Relaxed structures from a DFT study of Al(CH3CH(CH2)CH3)Cl2 adsorbed on Al/Cu-terminated η2-CuAl(001) (axes b < c < a)

They can include metastable forms and reference structures, such as a clean host or a free molecule. Learned potentials proposed many of the starting structures, and made any amorphous part.

A slab (Al61C4Cl2Cu55H9), relaxed in rev-vdW-DF2 with the first 80 atoms held:
131
Lattice="11.861 0 0 -5.7262 10.3872 0 0 0 30" pbc="T T F"
Al 3.222 1.439 6
Cu 5.719 1.651 6.026
Al -0.295 3.516 6
Cu 2.202 3.728 6.026
Al 8.048 5.594 6
Cu -1.315 5.806 6.026
Al 4.531 7.671 6
Cu 7.028 7.883 6.026
Al 1.013 9.749 6
Cu 3.511 9.961 6.026
Al 8.217 1.863 6.053
Al 4.699 3.94 6.053
Al 1.182 6.018 6.053
Al -2.335 8.095 6.053
Al 6.008 10.173 6.053
Cu 1.074 1.818 7.314
Cu 9.417 3.895 7.314
Cu 5.9 5.973 7.314
Cu 2.382 8.05 7.314
Cu -1.135 10.128 7.314
Cu 10.333 1.429 7.399
Cu 6.815 3.507 7.399
Cu 3.298 5.584 7.399
Cu -0.219 7.662 7.399
Cu -3.737 9.739 7.399
Al 5.745 1.694 8.638
Al 2.228 3.772 8.638
Al -1.29 5.849 8.638
Al 7.054 7.926 8.638
Al 3.536 10.004 8.638
Al 2.954 0.985 8.86
Al -0.563 3.063 8.86
Al 7.78 5.14 8.86
Al 4.263 7.217 8.86
Al 0.745 9.295 8.86
Al 0.163 0.276 9.083
Al 8.507 2.353 9.083
Al 4.989 4.431 9.083
Al 1.472 6.508 9.083
Al -2.046 8.586 9.083
Cu 7.436 0.541 10.321
Cu 3.919 2.618 10.321
Cu 0.401 4.696 10.321
Cu -3.116 6.773 10.321
Cu 5.227 8.851 10.321
Cu 4.834 0.152 10.406
Cu 1.317 2.229 10.406
Cu -2.201 4.307 10.406
Cu 6.143 6.384 10.406
Cu 2.625 8.462 10.406
Al 9.552 0.107 11.668
Cu 0.189 0.319 11.694
Al 2.686 0.531 11.72
Al 6.035 2.185 11.668
Cu 8.532 2.397 11.694
Al -0.832 2.608 11.72
Al 2.517 4.262 11.668
Cu 5.015 4.474 11.694
Al 7.512 4.686 11.72
Al -1 6.34 11.668
Cu 1.497 6.551 11.694
Al 3.995 6.763 11.72
Al -4.518 8.417 11.668
Cu -2.02 8.629 11.694
Al 0.477 8.841 11.72
Cu 7.404 0.486 12.982
Cu 3.886 2.564 12.982
Cu 0.369 4.641 12.982
Cu -3.148 6.718 12.982
Cu 5.195 8.796 12.982
Cu 4.802 0.097 13.067
Cu 1.284 2.175 13.067
Cu -2.233 4.252 13.067
Cu 6.111 6.33 13.067
Cu 2.593 8.407 13.067
Al 0.214 0.362 14.305
Al 8.557 2.44 14.305
Al 5.04 4.517 14.305
Al 1.523 6.595 14.305
Al -1.995 8.672 14.305
Al 5.788 1.764 14.536
Al 2.269 3.841 14.533
Al -1.249 5.921 14.535
Al 7.104 7.976 14.544
Al 3.556 10.073 14.543
Al 7.828 5.173 14.738
Al 0.753 9.352 14.74
Al 2.983 1.041 14.759
Al -0.528 3.115 14.759
Al 4.289 7.264 14.76
Cu 3.22 5.454 16.047
Cu 10.256 1.288 16.07
Cu 6.73 3.379 16.073
Cu -0.289 7.525 16.073
Cu 5.478 9.275 16.111
Cu -3.824 9.603 16.073
Cu 7.721 0.983 16.203
Cu 4.188 3.072 16.198
Cu 0.668 5.15 16.199
Cu -2.866 7.237 16.202
Al 0.586 0.993 17.127
Al 8.934 3.094 17.109
Al 5.428 5.202 17.122
Al 1.932 7.262 17.133
Al -1.602 9.319 17.107
Cu 7.865 5.325 17.23
Cu 0.868 9.458 17.235
Cu 3.054 1.148 17.262
Al 5.536 1.313 17.316
Cu -0.469 3.228 17.262
Al 2.002 3.39 17.31
Al -1.525 5.48 17.313
Cu 4.36 7.386 17.273
Al 6.851 7.62 17.479
Al 3.368 9.682 17.479
H 3.046 5.165 19.529
Al 4.635 7.862 19.585
Cl 6.962 8.267 19.744
Cl 3.91 10.106 19.738
H 5.608 5.078 19.994
C 2.888 4.951 20.602
H 2.822 3.858 20.722
H 1.916 5.384 20.887
C 5.365 4.89 21.058
H 5.34 3.799 21.199
C 4.083 7.07 21.315
C 4.031 5.538 21.435
H 3.095 7.5 21.561
H 6.198 5.297 21.653
H 4.788 7.484 22.061
H 3.829 5.282 22.493

A slab (Al61C4Cl2Cu55H9), relaxed in rev-vdW-DF2 with the first 80 atoms held:
131
Lattice="11.861 0 0 -5.7262 10.3872 0 0 0 30" pbc="T T F"
Al 3.222 1.439 6
Cu 5.719 1.651 6.026
Al -0.295 3.516 6
Cu 2.202 3.728 6.026
Al 8.048 5.594 6
Cu -1.315 5.806 6.026
Al 4.531 7.671 6
Cu 7.028 7.883 6.026
Al 1.013 9.749 6
Cu 3.511 9.961 6.026
Al 8.217 1.863 6.053
Al 4.699 3.94 6.053
Al 1.182 6.018 6.053
Al -2.335 8.095 6.053
Al 6.008 10.173 6.053
Cu 1.074 1.818 7.314
Cu 9.417 3.895 7.314
Cu 5.9 5.973 7.314
Cu 2.382 8.05 7.314
Cu -1.135 10.128 7.314
Cu 10.333 1.429 7.399
Cu 6.815 3.507 7.399
Cu 3.298 5.584 7.399
Cu -0.219 7.662 7.399
Cu -3.737 9.739 7.399
Al 5.745 1.694 8.638
Al 2.228 3.772 8.638
Al -1.29 5.849 8.638
Al 7.054 7.926 8.638
Al 3.536 10.004 8.638
Al 2.954 0.985 8.86
Al -0.563 3.063 8.86
Al 7.78 5.14 8.86
Al 4.263 7.217 8.86
Al 0.745 9.295 8.86
Al 0.163 0.276 9.083
Al 8.507 2.353 9.083
Al 4.989 4.431 9.083
Al 1.472 6.508 9.083
Al -2.046 8.586 9.083
Cu 7.436 0.541 10.321
Cu 3.919 2.618 10.321
Cu 0.401 4.696 10.321
Cu -3.116 6.773 10.321
Cu 5.227 8.851 10.321
Cu 4.834 0.152 10.406
Cu 1.317 2.229 10.406
Cu -2.201 4.307 10.406
Cu 6.143 6.384 10.406
Cu 2.625 8.462 10.406
Al 9.552 0.107 11.668
Cu 0.189 0.319 11.694
Al 2.686 0.531 11.72
Al 6.035 2.185 11.668
Cu 8.532 2.397 11.694
Al -0.832 2.608 11.72
Al 2.517 4.262 11.668
Cu 5.015 4.474 11.694
Al 7.512 4.686 11.72
Al -1 6.34 11.668
Cu 1.497 6.551 11.694
Al 3.995 6.763 11.72
Al -4.518 8.417 11.668
Cu -2.02 8.629 11.694
Al 0.477 8.841 11.72
Cu 7.404 0.486 12.982
Cu 3.886 2.564 12.982
Cu 0.369 4.641 12.982
Cu -3.148 6.718 12.982
Cu 5.195 8.796 12.982
Cu 4.802 0.097 13.067
Cu 1.284 2.175 13.067
Cu -2.233 4.252 13.067
Cu 6.111 6.33 13.067
Cu 2.593 8.407 13.067
Al 0.214 0.362 14.305
Al 8.557 2.44 14.305
Al 5.04 4.517 14.305
Al 1.523 6.595 14.305
Al -1.995 8.672 14.305
Al 5.79 1.765 14.535
Al 2.266 3.837 14.538
Al -1.249 5.922 14.535
Al 7.102 7.978 14.544
Al 3.556 10.07 14.548
Al 7.828 5.175 14.742
Al 4.289 7.259 14.744
Al 0.751 9.354 14.737
Al 2.984 1.041 14.76
Al -0.529 3.115 14.762
Cu 3.222 5.453 16.046
Cu 10.256 1.287 16.081
Cu 6.73 3.38 16.074
Cu -0.289 7.525 16.074
Cu 5.483 9.284 16.113
Cu -3.822 9.603 16.074
Cu 7.724 0.985 16.207
Cu 4.188 3.072 16.197
Cu 0.67 5.151 16.198
Cu -2.866 7.237 16.205
Al 0.592 0.999 17.125
Al 8.936 3.098 17.108
Al 5.426 5.198 17.134
Al 1.938 7.265 17.12
Al -1.602 9.318 17.11
Cu 7.864 5.326 17.237
Cu 4.368 7.389 17.234
Cu 0.867 9.459 17.229
Cu 3.055 1.15 17.263
Al 5.537 1.311 17.312
Cu -0.466 3.232 17.266
Al 2.008 3.398 17.325
Al -1.524 5.483 17.315
Al 6.854 7.623 17.477
Al 3.364 9.673 17.483
Al 4.643 7.821 19.546
H 3.058 5.271 19.716
Cl 6.936 8.275 19.76
Cl 3.844 10.012 19.791
H 1.683 7.379 19.872
H 0.741 5.94 20.344
C 1.605 6.565 20.619
C 2.891 5.742 20.709
C 4.105 6.634 21.028
H 4.99 6.003 21.237
H 1.876 3.96 21.473
H 1.384 7.048 21.585
C 2.731 4.608 21.726
H 3.634 3.98 21.765
H 3.916 7.213 21.951
H 2.56 5.014 22.736

A slab (Al61C4Cl2Cu55H9), relaxed in rev-vdW-DF2 with the first 80 atoms held:
131
Lattice="11.861 0 0 -5.7262 10.3872 0 0 0 30" pbc="T T F"
Al 3.222 1.439 6
Cu 5.719 1.651 6.026
Al -0.295 3.516 6
Cu 2.202 3.728 6.026
Al 8.048 5.594 6
Cu -1.315 5.806 6.026
Al 4.531 7.671 6
Cu 7.028 7.883 6.026
Al 1.013 9.749 6
Cu 3.511 9.961 6.026
Al 8.217 1.863 6.053
Al 4.699 3.94 6.053
Al 1.182 6.018 6.053
Al -2.335 8.095 6.053
Al 6.008 10.173 6.053
Cu 1.074 1.818 7.314
Cu 9.417 3.895 7.314
Cu 5.9 5.973 7.314
Cu 2.382 8.05 7.314
Cu -1.135 10.128 7.314
Cu 10.333 1.429 7.399
Cu 6.815 3.507 7.399
Cu 3.298 5.584 7.399
Cu -0.219 7.662 7.399
Cu -3.737 9.739 7.399
Al 5.745 1.694 8.638
Al 2.228 3.772 8.638
Al -1.29 5.849 8.638
Al 7.054 7.926 8.638
Al 3.536 10.004 8.638
Al 2.954 0.985 8.86
Al -0.563 3.063 8.86
Al 7.78 5.14 8.86
Al 4.263 7.217 8.86
Al 0.745 9.295 8.86
Al 0.163 0.276 9.083
Al 8.507 2.353 9.083
Al 4.989 4.431 9.083
Al 1.472 6.508 9.083
Al -2.046 8.586 9.083
Cu 7.436 0.541 10.321
Cu 3.919 2.618 10.321
Cu 0.401 4.696 10.321
Cu -3.116 6.773 10.321
Cu 5.227 8.851 10.321
Cu 4.834 0.152 10.406
Cu 1.317 2.229 10.406
Cu -2.201 4.307 10.406
Cu 6.143 6.384 10.406
Cu 2.625 8.462 10.406
Al 9.552 0.107 11.668
Cu 0.189 0.319 11.694
Al 2.686 0.531 11.72
Al 6.035 2.185 11.668
Cu 8.532 2.397 11.694
Al -0.832 2.608 11.72
Al 2.517 4.262 11.668
Cu 5.015 4.474 11.694
Al 7.512 4.686 11.72
Al -1 6.34 11.668
Cu 1.497 6.551 11.694
Al 3.995 6.763 11.72
Al -4.518 8.417 11.668
Cu -2.02 8.629 11.694
Al 0.477 8.841 11.72
Cu 7.404 0.486 12.982
Cu 3.886 2.564 12.982
Cu 0.369 4.641 12.982
Cu -3.148 6.718 12.982
Cu 5.195 8.796 12.982
Cu 4.802 0.097 13.067
Cu 1.284 2.175 13.067
Cu -2.233 4.252 13.067
Cu 6.111 6.33 13.067
Cu 2.593 8.407 13.067
Al 0.214 0.362 14.305
Al 8.557 2.44 14.305
Al 5.04 4.517 14.305
Al 1.523 6.595 14.305
Al -1.995 8.672 14.305
Al 5.789 1.764 14.535
Al 2.266 3.837 14.539
Al -1.25 5.923 14.535
Al 7.102 7.975 14.548
Al 3.558 10.071 14.544
Al 7.829 5.173 14.737
Al 4.286 7.26 14.743
Al 0.753 9.353 14.741
Al 2.983 1.04 14.762
Al -0.529 3.116 14.76
Cu 3.219 5.454 16.046
Cu 10.255 1.289 16.074
Cu 6.729 3.38 16.074
Cu -0.289 7.526 16.074
Cu 5.483 9.283 16.114
Cu -3.825 9.602 16.081
Cu 7.722 0.984 16.205
Cu 4.187 3.074 16.197
Cu 0.668 5.151 16.197
Cu -2.867 7.24 16.208
Al 0.589 1.001 17.125
Al 8.934 3.096 17.11
Al 5.427 5.205 17.121
Al 1.932 7.261 17.134
Al -1.602 9.322 17.108
Cu 7.865 5.326 17.228
Cu 4.362 7.393 17.234
Cu 0.868 9.458 17.236
Cu 3.055 1.153 17.266
Al 5.537 1.313 17.315
Cu -0.468 3.231 17.264
Al 2.006 3.399 17.325
Al -1.525 5.482 17.312
Al 6.847 7.616 17.484
Al 3.366 9.682 17.477
Al 4.605 7.841 19.546
H 3.129 5.23 19.711
Cl 6.91 8.196 19.792
Cl 3.9 10.07 19.759
H 5.637 5.028 19.878
H 4.819 3.512 20.341
C 4.956 4.569 20.62
C 3.618 5.306 20.706
C 3.822 6.798 21.028
H 2.845 7.273 21.239
H 2.533 3.563 21.461
H 5.481 4.602 21.589
C 2.694 4.623 21.718
H 1.711 5.117 21.754
H 4.422 6.908 21.95
H 3.128 4.664 22.73

A slab (Al61C4Cl2Cu55H9), relaxed in rev-vdW-DF2 with the first 80 atoms held:
131
Lattice="11.861 0 0 -5.7262 10.3872 0 0 0 30" pbc="T T F"
Al 3.222 1.439 6
Cu 5.719 1.651 6.026
Al -0.295 3.516 6
Cu 2.202 3.728 6.026
Al 8.048 5.594 6
Cu -1.315 5.806 6.026
Al 4.531 7.671 6
Cu 7.028 7.883 6.026
Al 1.013 9.749 6
Cu 3.511 9.961 6.026
Al 8.217 1.863 6.053
Al 4.699 3.94 6.053
Al 1.182 6.018 6.053
Al -2.335 8.095 6.053
Al 6.008 10.173 6.053
Cu 1.074 1.818 7.314
Cu 9.417 3.895 7.314
Cu 5.9 5.973 7.314
Cu 2.382 8.05 7.314
Cu -1.135 10.128 7.314
Cu 10.333 1.429 7.399
Cu 6.815 3.507 7.399
Cu 3.298 5.584 7.399
Cu -0.219 7.662 7.399
Cu -3.737 9.739 7.399
Al 5.745 1.694 8.638
Al 2.228 3.772 8.638
Al -1.29 5.849 8.638
Al 7.054 7.926 8.638
Al 3.536 10.004 8.638
Al 2.954 0.985 8.86
Al -0.563 3.063 8.86
Al 7.78 5.14 8.86
Al 4.263 7.217 8.86
Al 0.745 9.295 8.86
Al 0.163 0.276 9.083
Al 8.507 2.353 9.083
Al 4.989 4.431 9.083
Al 1.472 6.508 9.083
Al -2.046 8.586 9.083
Cu 7.436 0.541 10.321
Cu 3.919 2.618 10.321
Cu 0.401 4.696 10.321
Cu -3.116 6.773 10.321
Cu 5.227 8.851 10.321
Cu 4.834 0.152 10.406
Cu 1.317 2.229 10.406
Cu -2.201 4.307 10.406
Cu 6.143 6.384 10.406
Cu 2.625 8.462 10.406
Al 9.552 0.107 11.668
Cu 0.189 0.319 11.694
Al 2.686 0.531 11.72
Al 6.035 2.185 11.668
Cu 8.532 2.397 11.694
Al -0.832 2.608 11.72
Al 2.517 4.262 11.668
Cu 5.015 4.474 11.694
Al 7.512 4.686 11.72
Al -1 6.34 11.668
Cu 1.497 6.551 11.694
Al 3.995 6.763 11.72
Al -4.518 8.417 11.668
Cu -2.02 8.629 11.694
Al 0.477 8.841 11.72
Cu 7.404 0.486 12.982
Cu 3.886 2.564 12.982
Cu 0.369 4.641 12.982
Cu -3.148 6.718 12.982
Cu 5.195 8.796 12.982
Cu 4.802 0.097 13.067
Cu 1.284 2.175 13.067
Cu -2.233 4.252 13.067
Cu 6.111 6.33 13.067
Cu 2.593 8.407 13.067
Al 0.214 0.362 14.305
Al 8.557 2.44 14.305
Al 5.04 4.517 14.305
Al 1.523 6.595 14.305
Al -1.995 8.672 14.305
Al 5.785 1.767 14.536
Al 2.276 3.823 14.544
Al -1.27 5.915 14.548
Al 7.099 7.997 14.535
Al 3.575 10.07 14.539
Al 3.001 1.02 14.742
Al -0.537 3.104 14.744
Al 7.786 5.199 14.738
Al 4.293 7.273 14.76
Al 0.78 9.347 14.762
Cu 10.257 1.298 16.046
Cu 6.746 3.37 16.074
Cu 0.656 5.129 16.113
Cu 3.213 5.449 16.074
Cu -0.297 7.519 16.081
Cu -3.822 9.613 16.074
Cu 7.705 0.997 16.198
Cu 4.168 3.083 16.205
Cu -2.828 7.218 16.207
Cu 5.497 9.305 16.198
Al 0.599 1.043 17.134
Al 8.973 3.111 17.121
Al 5.433 5.164 17.11
Al 1.9 7.232 17.125
Al -1.616 9.33 17.108
Cu 3.037 1.172 17.237
Cu -0.458 3.235 17.236
Cu 7.902 5.305 17.229
Al 5.511 1.329 17.315
Cu 4.364 7.382 17.263
Al 6.845 7.543 17.312
Cu 0.843 9.464 17.266
Al 3.317 9.631 17.325
Al 2.027 3.468 17.478
Al -1.462 5.519 17.483
Al -0.183 3.67 19.547
H 10.074 1.131 19.731
Cl 2.111 4.121 19.76
Cl -0.98 5.862 19.789
H 8.716 3.25 19.886
H 7.765 1.821 20.37
C 8.636 2.441 20.637
C 9.916 1.607 20.724
C -0.722 2.49 21.033
H 0.158 1.852 21.24
H 3.164 10.222 21.497
H 8.425 2.93 21.603
C 9.751 0.477 21.745
H 4.923 10.23 21.782
H -0.902 3.073 21.956
H 9.588 0.889 22.754

A slab (Al61C4Cl2Cu55H9), relaxed in rev-vdW-DF2 with the first 80 atoms held:
131
Lattice="11.861 0 0 -5.7262 10.3872 0 0 0 30" pbc="T T F"
Al 3.222 1.439 6
Cu 5.719 1.651 6.026
Al -0.295 3.516 6
Cu 2.202 3.728 6.026
Al 8.048 5.594 6
Cu -1.315 5.806 6.026
Al 4.531 7.671 6
Cu 7.028 7.883 6.026
Al 1.013 9.749 6
Cu 3.511 9.961 6.026
Al 8.217 1.863 6.053
Al 4.699 3.94 6.053
Al 1.182 6.018 6.053
Al -2.335 8.095 6.053
Al 6.008 10.173 6.053
Cu 1.074 1.818 7.314
Cu 9.417 3.895 7.314
Cu 5.9 5.973 7.314
Cu 2.382 8.05 7.314
Cu -1.135 10.128 7.314
Cu 10.333 1.429 7.399
Cu 6.815 3.507 7.399
Cu 3.298 5.584 7.399
Cu -0.219 7.662 7.399
Cu -3.737 9.739 7.399
Al 5.745 1.694 8.638
Al 2.228 3.772 8.638
Al -1.29 5.849 8.638
Al 7.054 7.926 8.638
Al 3.536 10.004 8.638
Al 2.954 0.985 8.86
Al -0.563 3.063 8.86
Al 7.78 5.14 8.86
Al 4.263 7.217 8.86
Al 0.745 9.295 8.86
Al 0.163 0.276 9.083
Al 8.507 2.353 9.083
Al 4.989 4.431 9.083
Al 1.472 6.508 9.083
Al -2.046 8.586 9.083
Cu 7.436 0.541 10.321
Cu 3.919 2.618 10.321
Cu 0.401 4.696 10.321
Cu -3.116 6.773 10.321
Cu 5.227 8.851 10.321
Cu 4.834 0.152 10.406
Cu 1.317 2.229 10.406
Cu -2.201 4.307 10.406
Cu 6.143 6.384 10.406
Cu 2.625 8.462 10.406
Al 9.552 0.107 11.668
Cu 0.189 0.319 11.694
Al 2.686 0.531 11.72
Al 6.035 2.185 11.668
Cu 8.532 2.397 11.694
Al -0.832 2.608 11.72
Al 2.517 4.262 11.668
Cu 5.015 4.474 11.694
Al 7.512 4.686 11.72
Al -1 6.34 11.668
Cu 1.497 6.551 11.694
Al 3.995 6.763 11.72
Al -4.518 8.417 11.668
Cu -2.02 8.629 11.694
Al 0.477 8.841 11.72
Cu 7.404 0.486 12.982
Cu 3.886 2.564 12.982
Cu 0.369 4.641 12.982
Cu -3.148 6.718 12.982
Cu 5.195 8.796 12.982
Cu 4.802 0.097 13.067
Cu 1.284 2.175 13.067
Cu -2.233 4.252 13.067
Cu 6.111 6.33 13.067
Cu 2.593 8.407 13.067
Al 0.214 0.362 14.305
Al 8.557 2.44 14.305
Al 5.04 4.517 14.305
Al 1.523 6.595 14.305
Al -1.995 8.672 14.305
Al 5.789 1.764 14.536
Al 2.267 3.837 14.539
Al -1.249 5.923 14.535
Al 7.102 7.976 14.547
Al 3.558 10.071 14.544
Al 7.829 5.173 14.737
Al 4.287 7.261 14.745
Al 0.753 9.353 14.742
Al 2.984 1.041 14.762
Al -0.529 3.116 14.76
Cu 3.22 5.454 16.047
Cu 10.256 1.289 16.074
Cu 6.73 3.38 16.074
Cu -0.288 7.526 16.074
Cu 5.483 9.283 16.113
Cu -3.824 9.602 16.08
Cu 7.722 0.984 16.205
Cu 4.188 3.074 16.198
Cu 0.669 5.151 16.198
Cu -2.865 7.24 16.206
Al 0.59 1 17.125
Al 8.934 3.095 17.11
Al 5.428 5.205 17.121
Al 1.933 7.261 17.135
Al -1.601 9.321 17.108
Cu 7.866 5.326 17.228
Cu 4.363 7.393 17.237
Cu 0.869 9.458 17.237
Cu 3.055 1.152 17.266
Al 5.538 1.313 17.315
Cu -0.467 3.231 17.263
Al 2.007 3.399 17.326
Al -1.525 5.481 17.312
Al 6.849 7.616 17.482
Al 3.367 9.682 17.478
Al 4.618 7.846 19.548
H 3.172 5.211 19.754
Cl 6.923 8.211 19.785
Cl 3.901 10.071 19.759
H 5.685 5.054 19.877
H 4.904 3.53 20.377
C 5.026 4.594 20.638
C 3.677 5.307 20.74
C 3.857 6.806 21.042
H 2.875 7.267 21.256
H 2.637 3.553 21.532
H 5.569 4.65 21.597
C 2.784 4.618 21.776
H 1.794 5.095 21.826
H 4.463 6.936 21.959
H 3.238 4.677 22.778
